First-principles data

Calculations on the gas-phase protolysis SiCl(CH3)3 + CH3SH → SiCl(CH3)2(SCH3) + CH4 with r2SCAN-D4//ωB97X-D3(BJ) yield a heat of reaction ΔH at 298 K of -63.5 kJ mol⁻¹.
Calculations on the gas-phase ligand exchange Ir(acac)(cod) + AlI3 → Ir(cod)I + Al(acac)I2 (acac: acetylacetonate, cod: 1,5-cyclooctadiene) with PW6B95-D3(BJ)//ωB97X-D3(BJ) (remark: not checked against measurements) yield a heat of reaction ΔH at 298 K of -99.1 kJ mol⁻¹.